First-principles data

Al$_2$BP$_3$ [#156] was studied in PBEsol, where its mean atomic volume equals 17.5 Å^3/atom. Pb4F4I3Br [I4mm] was studied in r2SCAN+rVV10, where its mean atomic volume equals 25.4 Å^3/atom.